Simulation summary

## Si diffusion along the Σ3 (110) twist grain boundary in bcc W
GGA-PBEsol results
remark: the same calculation in r2SCAN missed its lab check
migration barrier of the pair of substitutional Si and a vacancy on W sites (along [1-12]): 1.81 eV
migration barrier of the pair of substitutional Si and a vacancy on W sites (along [1-1-1]): 1.81 eV